Simulation summary

gallium monoselenide, 2D sheet / PBEsol / electron affinity (EA): 3.79 eV
ordered PtS0.5Se1.5 [P3m1, trigonal] / PBE+D3(BJ) / formation energy: -0.39 eV atom⁻¹
ordered Zr0.5Ti1.5VN3 [Pmm2, orthorhombic], -1.6% biaxial strain parallel to (001) / GFN1-xTB (tight binding) / mean atomic volume: 8.5 Å^3/atom
Nb1 O8 Zr3 [P-4m2, tetragonal], -3% biaxial (001) strain at constant perpendicular cell length / PBEsol / half-trace of the in-plane stress tensor (compression negative): -21.03 GPa
Hf2Zr3O10 [I4/mmm], +3% biaxial strain in the (001) plane, other dimensions held / PBE / nearest-neighbor distance averaged over all atoms: 2.249 angstrom / shortest Zr–neighbor distance in the first coordination shell: 2.256 angstrom / longest center-to-vertex distance in the Zr coordination polyhedron: 2.258 angstrom
In8Se7S [P3m1], +1.5% shear strain between [11-20] and [0001] / LDA (remark: doubtful: the gap is so narrow that the bands may be crossed or inverted) / calculated band gap E_g: 0.09 eV
ordered Cd0.5Zn0.5Se0.5Te0.5 [R3m, rhombohedral] / PET-OMat-S (machine-learned potential) / mean atomic volume: 29.7 Å^3/atom
Ni2Si [Fm-3m], on the lattice of Pd2Si / PBE / electronic DOS in a window of about ±0.2 eV centered on the Fermi energy: 0.867 states/eV per atom / average Fermi velocity: 3.867 10⁵ m/s / single-crystal elastic constant C11: 40.76 GPa / single-crystal elastic constant C12: 51.46 GPa / single-crystal elastic constant C44: 34.57 GPa / largest atomic spin magnetic moment: 0.000 μ_B
Li3 Ni2 O6 Sb1 [C2/m, monoclinic], C2/m ordered phase, 56% dissimilar pairs / HSEsol / net magnetic moment μ: 0.33 μB per atom
I4 Pb1 Sn1 [R-3m, rhombohedral], +1.5% biaxial (0001) strain at constant perpendicular cell length / rev-vdW-DF2 / calculated minimum vertical band gap: 1.896 eV
WTe2, sheet, +1% biaxial strain in its plane / WC (remark: without LO-TO splitting) / highest Γ-point phonon frequency: 241 cm^-1
sodium hexafluorobismuthate [Fm-3m, cubic] / PBEsol (remark: doubtful) / lowest optical-branch frequency at the BZ center (negative for an imaginary mode): -30.99 cm^-1
ordered ScIn0.5Ga0.5YN3 [C2, monoclinic] / PBEsol / calculated minimum vertical band gap: 1.435 eV
Hf1 Se4 Ta1, 2D sheet, in-plane ε_xx = ε_yy = +2% / WC / electronic DOS in a window of about ±0.2 eV centered on the Fermi energy: 0.411 states/eV per atom
Ni1 Pd1 Pt2 Si4 [Pm, monoclinic], +2% biaxial (001) strain at constant perpendicular cell length / PBEsol / calculated band gap E_g: 0.00 eV
HfZrV2Si4 [Pmm2], at 2.5 GPa / SevenNet-l3i5 (machine-learned potential) (remark: doubtful: it relaxed to a cell whose proportions differ from the given one's by over 8%) / mean atomic volume: 15.5 Å^3/atom
Zr2VWMn4 [R-3m] / AM05 (remark: doubtful: it includes the strain energy of another functional's geometry) / formation energy: -0.09 eV atom⁻¹
Au1 Ga1 Te2 [P-3m1, trigonal] / optB88-vdW / formation energy: -0.05 eV atom⁻¹
scandium orthoniobate [P-4m2, tetragonal], at p = 4 GPa / MACE-MPA-0 (machine-learned potential) / mean atomic volume: 10.6 Å^3/atom
Ga2Al2P3As [Cm], +0.5% uniaxial strain along [001] / HSE06@PBE / calculated minimum vertical band gap: 1.940 eV
Ru2 Ta1 Ti1 [P4/mmm, tetragonal], lattice fixed to that of TiWRu2 / PBEsol / electronic DOS in a window of about ±0.2 eV centered on the Fermi energy: 0.769 states/eV per atom / average Fermi velocity: 4.191 10⁵ m/s
lead difluoride [P212121, orthorhombic], lattice fixed to that of SnF2 / TPSS / calculated minimum vertical band gap: 4.457 eV [lab value: unstrained PbF2 (cubic, Fm-3m): band gap 5.0 eV]
Ge2 Pb1 Si1 [P3m1, trigonal] / PW91 / electronic DOS in a window of about ±0.4 eV centered on the Fermi energy: 0.154 states/eV per atom
AgCuSn [P3m1] / LDA / mean atomic volume: 17.3 Å^3/atom